Calculated properties

Q: What does PBEsol give for Zn diffusion along the Σ11 (113)[1-10] symmetric tilt grain boundary in fcc Rh (remark: the same calculation in r2SCAN missed its lab check)?
A: The substitutional Zn energy relative to the most stable Zn site there is 0.00 eV and the ΔE(Zn_Rh–V_Rh) vs. the lowest-energy Zn configuration there is 1.60 eV.